Computed values

RbHgScSe3 (Cmcm) by r2SCAN meta-GGA -> ε_inf 6.44
Na2TlSb (Fm-3m) by HSE06 hybrid DFT -> ε_inf 26.70, frequency of the lowest Γ-point optical mode 25 cm^-1, top of the phonon spectrum at Γ with the LO–TO correction applied 159 cm^-1
BaRe2O8 (I4/m, tetragonal) by r2SCAN meta-GGA -> ε_inf 2.33, frequency of the lowest Γ-point optical mode 50 cm^-1, top of the phonon spectrum at Γ with the LO–TO correction applied 1020 cm^-1
ZrNF (R-3m, rhombohedral) by r2SCAN meta-GGA -> ε_inf 4.68